{"compound": "CdGeN2", "space_group": "I-42d", "method": "HSE06", "computed widest band gap in the vicinity of the Fermi level [eV]": 2.061, "computed energy gap between occupied and unoccupied states [eV]": 2.061}
{"compound": "Ta4WMn5", "space_group": "P4/mmm, No. 123", "system": "(101) face, 11.8 Å thick film", "method": "r2SCAN", "average distance from each atom to its closest neighbor [Å]": 2.518, "height difference between the highest and lowest nuclei in the film [Å]": 11.01, "shortest interatomic contact [Å]": 2.342}
{"compound": "K2AgCoH6", "space_group": "P-3m1, No. 164", "system": "neutral V_K center, 30-atom supercell, elemental reference states", "method": "AM05", "remark": "doubtful: it includes the strain energy of another functional's geometry", "defect formation enthalpy ΔH_f [eV]": 2.6}
{"compound": "Cs2WSBr5", "space_group": "I4mm, No. 107", "system": "As_S center, sublattice concentration 1/4", "method": "r2SCAN", "remark": "doubtful: the average over energy may be far from the value at the Fermi level itself, and can even change the other way", "density of states N(E) averaged over approximately E_F ± 0.4 eV [states/eV per atom]": 0.305}
{"compound": "Ba4PdCuZn2", "space_group": "P-6m2, No. 187", "system": "Au_Pd center, sublattice concentration 1/4", "method": "r2SCAN", "density of states N(E) averaged over approximately E_F ± 0.4 eV [states/eV per atom]": 0.839}
{"compound": "Y6In2NO", "space_group": "Fm-3m, No. 225", "method": "HISS", "bulk modulus [GPa]": 92}
{"compound": "lithium hexahydridoplatinate(IV)", "space_group": "Fm-3m, No. 225", "system": "In_Pt center, sublattice concentration 1/8", "method": "LDA", "total spin magnetic moment of the cell [μ_B]": 1, "maximum atom-resolved spin moment [μ_B]": 0.042}
{"compound": "V8Ir", "space_group": "I4/mmm, No. 139", "system": "(110) face, 18.8 Å thick film", "method": "PBEsol", "density of states N(E) averaged over approximately E_F ± 0.2 eV [states/eV per atom]": 1.097}